Computed values

Crystal & Symmetry & Case & Functional & Remark & Result \\
\hline
InAs & F-43m & coherent twin boundary on (111), a rotation twin, with 10×10²⁰ free holes per cm³ & DFT-r2SCAN & - & dilatation normal to the fault plane 0.017 Å \\
reaction Al(Me-amd)* → Al* + Me-amd* on Ru(10-11) & - & Me-amd: N,N'-dimethylacetamidinate & RPBE//rev-vdW-DF2 & - & activation energy from the adsorbed reactant 0.55 eV \\
gas-phase reaction SiBr(CH3)3 → SiBr(CH3)2 + CH3 & - & - & a collision-limit estimate on ωB97M-V//PBE0-D3(BJ) with Lindemann falloff & not checked against measurements & common logarithm of an upper bound to k in s⁻¹ at 300 °C, N2 bath gas at 100 Pa -16.8 \\
Ni at the [1-10]-tilt Σ3 (111) symmetric grain boundary in bcc W & - & solute coverage 1.44 atoms/nm² & RPBE & the same calculation in r2SCAN missed its lab check & energy change on moving the solute from its most stable bulk W site to the most stable segregation site (negative if bound) -1.70 eV \\
aqueous conversion of [Sn(NH3)(H2O)5]²⁺ (distorted pentagonal pyramidal, singlet) to [Sn(NH3)(H2O)4]²⁺ (square pyramidal, singlet) & - & balanced with H2O(l) & r2SCAN-D4/SMD//B3LYP-D4 with no outer waters & not checked against measurements & standard free energy change ΔG° at 25 °C -2.6 kJ mol⁻¹ \\
bare Mo(110) & - & reaction MoCp2H2 → C10H11Mo* + H* (by C-H scission; MoCp2H2 = bis(cyclopentadienyl)dihydridomolybdenum) at a full inhibitor layer of acetylacetone (enol) (bound by Hacac → C5H7O2* + ½ H2; 3.3 per nm²), less one molecule per cell,, 1.54 nm² cell & r2SCAN+rVV10 & not checked against measurements & reaction energy from the separated reactants to the adsorbed products 0.68 eV \\
reaction Ti(CH2)(CH3)Cp2* → Ti(CH3)Cp2* + CH2* on Al-terminated Al3Ti(110) & - & - & r2SCAN+rVV10//rev-vdW-DF2 & this method puts whole depositions too far uphill & reaction energy with each species adsorbed separately 0.10 eV \\
a free-standing (010) film of 6 cation layers cut from antipolar orthorhombic (Pbca) ZrO2 & - & indexed on a 10.1 × 5.3 × 5.1 Å cell, in-plane lattice relaxed, with areas as cut, bare & r2SCAN+rVV10 & not checked against measurements & mean Bader charge of the cations in cation layer 1, counted inward from the surface and averaged over the two faces 2.59 e; mean Bader charge of the cations in cation layer 2, counted inward from the surface and averaged over the two faces 2.68 e; mean Bader charge of the cations in cation layer 3, counted inward from the surface and averaged over the two faces 2.68 e \\